r2SCAN+U gives columbite-type NiNb2O6 a vib. free energy (50 K) of 71 meV/atom, a vib. free energy (100 K) of 70 meV/atom, a vib. free energy (200 K) of 62 meV/atom, a vib. free energy (298 K) of 48 meV/atom, a vib. free energy (600 K) of -32 meV/atom and a vib. free energy (1000 K) of -193 meV/atom.
DFT (r2SCAN) predicts that TiAs in P63/mmc, #194 has a vib. free energy (50 K) of 38 meV/atom, a vib. free energy (100 K) of 36 meV/atom, a vib. free energy (200 K) of 22 meV/atom, a vib. free energy (298 K) of -2 meV/atom, a vib. free energy (600 K) of -118 meV/atom and a vib. free energy (1000 K) of -331 meV/atom.
DFT (r2SCAN) predicts that PtVO4 in I41md, #109 has a vib. free energy (50 K) of 77 meV/atom, a vib. free energy (100 K) of 76 meV/atom, a vib. free energy (200 K) of 70 meV/atom, a vib. free energy (298 K) of 57 meV/atom, a vib. free energy (600 K) of -15 meV/atom and a vib. free energy (1000 K) of -166 meV/atom.
r2SCAN+rVV10 gives CdIn2Se4 in I-42m, #121 a vib. free energy (50 K) of 23 meV/atom, a vib. free energy (100 K) of 17 meV/atom, a vib. free energy (200 K) of -9 meV/atom, a vib. free energy (298 K) of -46 meV/atom, a vib. free energy (600 K) of -204 meV/atom and a vib. free energy (1000 K) of -472 meV/atom.
r2SCAN+rVV10 predicts that MgCdTeSe in Cc, #9 has a vib. free energy (50 K) of 25 meV/atom, a vib. free energy (100 K) of 19 meV/atom, a vib. free energy (200 K) of -6 meV/atom, a vib. free energy (298 K) of -43 meV/atom, a vib. free energy (600 K) of -198 meV/atom and a vib. free energy (1000 K) of -463 meV/atom.
r2SCAN+rVV10 gives MgMnGa4Se8 in C2 a vib. free energy (50 K) of 30 meV/atom, a vib. free energy (100 K) of 25 meV/atom, a vib. free energy (200 K) of 5 meV/atom, a vib. free energy (298 K) of -27 meV/atom, a vib. free energy (600 K) of -167 meV/atom and a vib. free energy (1000 K) of -411 meV/atom.
DFT (r2SCAN) gives ilmenite-type CaSnO3 a vib. free energy (50 K) of 64 meV/atom, a vib. free energy (100 K) of 63 meV/atom, a vib. free energy (200 K) of 55 meV/atom, a vib. free energy (298 K) of 39 meV/atom, a vib. free energy (600 K) of -46 meV/atom and a vib. free energy (1000 K) of -214 meV/atom.
DFT (r2SCAN) predicts that pyroxene-type BiGaO3 has a vib. free energy (50 K) of 59 meV/atom, a vib. free energy (100 K) of 56 meV/atom, a vib. free energy (200 K) of 43 meV/atom, a vib. free energy (298 K) of 22 meV/atom, a vib. free energy (600 K) of -79 meV/atom and a vib. free energy (1000 K) of -269 meV/atom.